BaBeSiO4 (P63) was studied in hybrid DFT (HSE06), where its theoretical direct gap E_g^dir equals 6.60 eV. Within DFT-PBE, SnBrCl (Pnma) is found to have a theoretical direct gap E_g^dir of 2.83 eV. Within hybrid DFT (HSE06), KBC₇ (R-3m, rhombohedral) is found to have a theoretical direct gap E_g^dir of 0.70 eV. In the lab, SrO (NaCl structure, Fm-3m) shows a smallest direct gap of 5.79 eV (2 K, at X). Within hybrid DFT (HSE06), SrO (Pm, monoclinic) is found to have a theoretical direct gap E_g^dir of 2.22 eV.